Computed values

SiO2 in P3121, at 5 GPa; GGA-PBE; enthalpy relative to the P6222 structure: -37.74 meV/atom
GeO2 in Fm-3m, at 6 GPa; LDA (remark: doubtful); enthalpy relative to the P6222 structure: 184.1 meV/atom